DFT results

Compound & Symmetry & System & Theory & Remark & Result \\
\hline
β-Si$_{3}$N$_{4}$(0001) functionalized with NH$_{2}$ at 6.0/nm² and NH at 6.0/nm² & - & band of the N-H stretch of NH bonded to two Si (one mode per cell) at the reacting site after the step N-H* + Hf(OMe)4 → N-Hf(OMe)3* + MeOH, 1.5 nm² supercell & DFT-PBEsol & not checked against measurements; the product may have lower forms & integrated IR absorption intensity per cell, polarised along the surface normal 4.3 km/mol \\
amorphous In-Ga-Zn oxide (In:Ga:Zn = 2:1:3) & - & O atom (bonded to 2 In, 1 Ga and 1 Zn; 2.85 Å from the defect) at an O vacancy with two H 3.6 and 3.9 Å away (charge +2; as one H on metal and a hydroxyl; the missing O was bonded to 1 In and 3 Zn; the metals nearest to the vacant site are Zn at 1.7 Å, Zn at 2.2 Å, Zn at 2.2 Å, In at 2.5 Å and Zn at 3.0 Å) & HSE06 on r2SCAN geometries & such values missed their lab check; a learned potential made the glass & electric quadrupole coupling constant C_Q of the O-17 nucleus 1.45 MHz \\
non-crystalline InGaZnO$_{4}$ & - & Ga atom (bonded to 4 O; 3.11 Å from the defect) at interstitial H (charge -1; as H on metal; nearest metals In at 1.8 Å, In at 2.2 Å, Zn at 2.4 Å, Ga at 3.1 Å and Ga at 3.3 Å) & LAK on r2SCAN geometries & such values missed their lab check; a learned potential made the glass; usually not the lowest form at this charge; includes a lasting rearrangement of the glass & C_Q(⁷¹Ga) -18.0 MHz \\
otherwise adsorbate-free GaSb(110) surface & - & reaction C2H5* + H* → C2H6(g) (recombinative desorption) at two bonded surface atoms (Ga-C2H5 and Sb-H), surface cell area 1.58 nm² & ωB97M-V//r2SCAN+rVV10 & not checked against measurements & net reaction energy to the desorbed, separated products -0.23 eV; reaction energy, final state = products on the surface before desorption -0.54 eV; product desorption energy 0.31 eV \\
a bilayer of MoSSe (S-Mo-Se from the bottom) on MoSSe (Se-Mo-S from the bottom) in AbA BcB stacking & - & under a vertical pressure of 8 GPa, sites lettered from the bottom, anions in capitals & HSE06 on r2SCAN+rVV10 geometries & not checked against measurements & VB1–VB2 splitting at K 162 meV; V$_{top}$ − V$_{bottom}$ (mean electrostatic potential at each layer's atoms) -146.9 mV \\
α-cristobalite SiO$_{2}$(101) with 4.9 single Si-OH groups per nm² & - & reaction O-AlMeCl* + O3 → O-AlCl(CH2-OOOH)* (oxidant's insertion; following O-H* + AlMe2Cl → O-AlMeCl* + CH4; the grafted Al is bonded to one O and one OH of the surface), surface cell area 1.63 nm² & transition-state theory on HSE06-D3(BJ)//r2SCAN+rVV10 & not checked against measurements; one determinant describes ozone poorly; the saddle may be that of another motion & log10 of the rate constant in s⁻¹ from the adsorbed state at 300 °C 7.6; log10 of the rate constant in s⁻¹ from the adsorbed state at 400 °C 8.3 \\
rutile TiO2 & P42/mnm & Os on Ti's site, net spin 0 μB at charge +4 and 1 μB at charge +3 & DD-r2SCAN & an unsure charge correction; depends on the cell's size & configuration coordinate displacement ΔQ for the +4/+3 transition 1.54 amu^½ Å; maximum displacement of any atom between the q = +4 and q = +3 geometries 0.09 Å \\
hydroxylated ($\bar{1}$11) face of monoclinic-phase HfO$_{2}$ with singly coordinated OH at 2.3 nm⁻² and bridging OH at 2.3 nm⁻² & - & band of the Hf-O stretch of OH bonded to Hf (mixed with the motion of the slab's own bonds; torsion of OH bonded to Hf; one mode per cell) at the reacting site before the step O-H* + ZrCl4 → O-ZrCl3* + HCl, 1.3 nm² supercell & r2SCAN+rVV10 & less sure, as it couples to atoms that were held & proportion of the band due to the named motion 54 % \\